Compound; Symmetry; Case; Theory; Remark; Result
(11-20)-oriented rhombohedral ordered Mg0.5Zn0.5Se surface; R3m; t_film = 4.0 Å; HSE06@PBE; -; computed band gap 3.7 eV
(100)-oriented tetragonal Ni2LuB2C surface; I4/mmm; t_film = 5.1 Å; PBEsol; -; work function 4.3 eV
HfSnSe4; C2/m; sheet, 1 layer; PBE+D3(BJ); -; "mean distance to the nearest neighbour 2.692 Å; height between the outermost atoms 3.203 Å; lattice constant a 3.735 Å; lattice constant b 6.665 Å"
monoclinic NiPS3; C2/m; sheet, 1L; r2SCAN; not the ground state; magnetic moment 0.4 μB per atom
monoclinic ordered In0.25Ga0.25Al0.5N; Cm; neutral gallium-site vacancy (site 2 of 2), calculated in a cell of 32 atoms; r2SCAN; -; "mean outward shift of the defect site's first shell of neighbours 0.208 Å; largest shift of a host atom 0.228 Å"
(010)-oriented ferroelectric NaNO2 surface; -; t_film = 10.8 Å; PET-MAD-S 1.6 (machine-learned potential); -; surface energy 0.4 J/m²
1T-HfS2; P-3m1; sheet, 2-layer; PBE+rVV10L; -; electron affinity 5.2 eV
(110)-oriented eta-Sn4Au surface; Ccce; t_film = 8.5 Å; vdW-DF; doubtful; density of states within about 0.2 eV of the Fermi level 0.498 states/eV per atom